Computed values

Co2KS2 (I4/mmm) by DFT (r2SCAN) (remark: metallic, and in good metals electrons carry most of the heat) -> B/G 1.73, speed of sound (longitudinal) 4.84 km/s, S-wave velocity VS 2.76 km/s, average sound speed v_avg 3.07 km/s, Debye temperature (ΘD) 346 K, amorphous limit of the lattice thermal conductivity 0.83 W/m·K